formula; symmetry; case; method; remark; result
tetragonal Ca₂PdSn; P4/mmm; -; DFT (PBEsol); -; "elastic tensor component C44 32.30 GPa; intraband plasma frequency ωp (isotropic average) 5.412 eV; basal-plane Drude plasma energy ħω_p 6.183 eV; Drude plasma frequency for light polarized along c 3.377 eV; ⟨ρλ⟩ (orientational average) 15.73 10⁻¹⁶ Ω m²; in-plane ρ0 × λ (⊥ c) 12.21 10⁻¹⁶ Ω m²"
tetragonal Sc₂RuCo; P4/mmm; -; SevenNet-0 (machine-learned potential); -; "elastic tensor component C44 25.93 GPa; isotropic Poisson ratio (VRH) 0.400; speed of sound (longitudinal, polycrystalline) 5.468 km s⁻¹; polycrystalline transverse sound velocity 2.232 km s⁻¹; Debye temperature derived from elastic moduli 298.6 K"
AlVO4; Fd-3m; -; PET-MAD-S 1.6 (machine-learned potential); -; "elastic tensor component C44 115.5 GPa; isotropic Poisson ratio (VRH) 0.350"
monoclinic Zn₂HgSe₂Te; Cm; -; DFT (PBEsol); doubtful: it relaxed to a cell whose proportions differ from the given one's by over 8%; "elastic tensor component C44 17.26 GPa; isotropic Poisson ratio (VRH) 0.337; speed of sound (longitudinal, polycrystalline) 3.468 km s⁻¹; polycrystalline transverse sound velocity 1.721 km s⁻¹; Debye temperature derived from elastic moduli 193.7 K"
Zr2RuRh; Fm-3m; -; DFT (PBEsol); -; "elastic tensor component C44 57.84 GPa; isotropic Poisson ratio (VRH) 0.393; speed of sound (longitudinal, polycrystalline) 5.125 km s⁻¹; polycrystalline transverse sound velocity 2.148 km s⁻¹; Debye temperature derived from elastic moduli 281.0 K"
tetragonal Na₂InGaSe₄; I4̄; -; PET-OMAD-S (machine-learned potential); -; "elastic tensor component C44 12.38 GPa; isotropic Poisson ratio (VRH) 0.385; speed of sound (longitudinal, polycrystalline) 2.901 km s⁻¹; polycrystalline transverse sound velocity 1.255 km s⁻¹; Debye temperature derived from elastic moduli 139.1 K"
MgZnAl4O8; R3m; -; PET-MAD-S 1.6 (machine-learned potential); -; "elastic tensor component C44 99.04 GPa; isotropic Poisson ratio (VRH) 0.255; speed of sound (longitudinal, polycrystalline) 9.178 km s⁻¹; polycrystalline transverse sound velocity 5.266 km s⁻¹; Debye temperature derived from elastic moduli 826.1 K"
rhombohedral SrCaPt₃Zn; R3m; -; MACE-MPA-0 (machine-learned potential); -; "elastic tensor component C44 25.27 GPa; isotropic Poisson ratio (VRH) 0.321; speed of sound (longitudinal, polycrystalline) 3.632 km s⁻¹; polycrystalline transverse sound velocity 1.866 km s⁻¹; Debye temperature derived from elastic moduli 230.3 K"
hexagonal FrLuO₂; P6₃/mmc; -; PET-MAD-S 1.6 (machine-learned potential); -; "elastic tensor component C44 21.68 GPa; isotropic Poisson ratio (VRH) 0.307; speed of sound (longitudinal, polycrystalline) 4.116 km s⁻¹; polycrystalline transverse sound velocity 2.174 km s⁻¹; Debye temperature derived from elastic moduli 272.1 K"
CdAlPSe; R3m; -; PET-OMAD-S (machine-learned potential); -; "elastic tensor component C44 25.21 GPa; isotropic Poisson ratio (VRH) 0.311; speed of sound (longitudinal, polycrystalline) 4.882 km s⁻¹; polycrystalline transverse sound velocity 2.555 km s⁻¹; Debye temperature derived from elastic moduli 296.4 K"
cubic ordered Ba₀.₅Sr₀.₅; Pm3̄m; -; DFT (PBEsol); -; "elastic tensor component C44 12.08 GPa; isotropic Poisson ratio (VRH) 0.249; speed of sound (longitudinal, polycrystalline) 2.383 km s⁻¹; polycrystalline transverse sound velocity 1.377 km s⁻¹; Debye temperature derived from elastic moduli 119.8 K"
tetragonal BaFe₂SbAs; I4mm; -; PET-OMat-S (machine-learned potential); -; "elastic tensor component C44 34.03 GPa; isotropic Poisson ratio (VRH) 0.305; speed of sound (longitudinal, polycrystalline) 3.552 km s⁻¹; polycrystalline transverse sound velocity 1.881 km s⁻¹; Debye temperature derived from elastic moduli 222.7 K"
RuPdP; F-43m; -; DFT-LDA; -; "elastic tensor component C44 64.04 GPa; isotropic Poisson ratio (VRH) 0.329; speed of sound (longitudinal, polycrystalline) 6.321 km s⁻¹; polycrystalline transverse sound velocity 3.193 km s⁻¹; Debye temperature derived from elastic moduli 443.0 K"
PtV2Si2; P4/mbm; -; MACE-MPA-0 (machine-learned potential); -; "elastic tensor component C44 116.2 GPa; isotropic Poisson ratio (VRH) 0.275; speed of sound (longitudinal, polycrystalline) 5.737 km s⁻¹; polycrystalline transverse sound velocity 3.198 km s⁻¹; Debye temperature derived from elastic moduli 443.5 K"
hexagonal MoRhNi; P6₃/mmc; -; PET-OMat-S (machine-learned potential); -; "elastic tensor component C44 26.68 GPa; isotropic Poisson ratio (VRH) 0.425; speed of sound (longitudinal, polycrystalline) 5.248 km s⁻¹; polycrystalline transverse sound velocity 1.899 km s⁻¹; Debye temperature derived from elastic moduli 269.5 K"
rhombohedral In₂Al₂PSb₃; R3m; -; PET-OMat-S (machine-learned potential); -; "elastic tensor component C44 20.61 GPa; isotropic Poisson ratio (VRH) 0.290; theoretical Vickers hardness (Hv, empirical model) 3.351 GPa; speed of sound (longitudinal, polycrystalline) 4.035 km s⁻¹; polycrystalline transverse sound velocity 2.195 km s⁻¹; Debye temperature derived from elastic moduli 233.0 K"
tetragonal PtCd₃; P4/mmm; -; PET-OMAD-S (machine-learned potential); -; "elastic tensor component C44 19.57 GPa; isotropic Poisson ratio (VRH) 0.363; speed of sound (longitudinal, polycrystalline) 3.222 km s⁻¹; polycrystalline transverse sound velocity 1.496 km s⁻¹; Debye temperature derived from elastic moduli 189.4 K"
rhombohedral TlInBi₂S₄; R3̄m; 1 + 1 superlattice; AM05; -; "elastic tensor component C44 34.04 GPa; isotropic Poisson ratio (VRH) 0.275; speed of sound (longitudinal, polycrystalline) 3.392 km s⁻¹; polycrystalline transverse sound velocity 1.889 km s⁻¹; Debye temperature derived from elastic moduli 210.8 K"
tetragonal V₃PdCu; I4mm; -; PET-OMat-S (machine-learned potential); -; "elastic tensor component C44 47.66 GPa; isotropic Poisson ratio (VRH) 0.371; speed of sound (longitudinal, polycrystalline) 5.521 km s⁻¹; polycrystalline transverse sound velocity 2.502 km s⁻¹; Debye temperature derived from elastic moduli 352.8 K"
trigonal TaSi₅C₆; P3m1; -; PET-OMAD-S (machine-learned potential); doubtful: the cell is unstable against strain in DFT; "elastic tensor component C44 51.97 GPa; isotropic Poisson ratio (VRH) 0.289; speed of sound (longitudinal, polycrystalline) 8.339 km s⁻¹; polycrystalline transverse sound velocity 4.539 km s⁻¹; Debye temperature derived from elastic moduli 678.2 K"
trigonal SrGaPO; P3m1; -; MACE-MPA-0 (machine-learned potential); -; "elastic tensor component C44 33.18 GPa; isotropic Poisson ratio (VRH) 0.270; speed of sound (longitudinal, polycrystalline) 4.736 km s⁻¹; polycrystalline transverse sound velocity 2.659 km s⁻¹; Debye temperature derived from elastic moduli 326.8 K"
hexagonal Cs₂Zn₂AsSb; P6̄m2; -; PET-OMat-S (machine-learned potential); -; "elastic tensor component C44 10.61 GPa; isotropic Poisson ratio (VRH) 0.211; speed of sound (longitudinal, polycrystalline) 3.185 km s⁻¹; polycrystalline transverse sound velocity 1.928 km s⁻¹; Debye temperature derived from elastic moduli 193.9 K"
TiNbGa2As2; P4mm; -; SevenNet-0 (machine-learned potential); -; "elastic tensor component C44 34.67 GPa; isotropic Poisson ratio (VRH) 0.345; speed of sound (longitudinal, polycrystalline) 5.257 km s⁻¹; polycrystalline transverse sound velocity 2.557 km s⁻¹; Debye temperature derived from elastic moduli 333.0 K"
trigonal CdZn₂SeTe₂; P3m1; -; DFT (PBEsol); -; "elastic tensor component C44 17.38 GPa; isotropic Poisson ratio (VRH) 0.325; speed of sound (longitudinal, polycrystalline) 3.656 km s⁻¹; polycrystalline transverse sound velocity 1.862 km s⁻¹; Debye temperature derived from elastic moduli 204.5 K"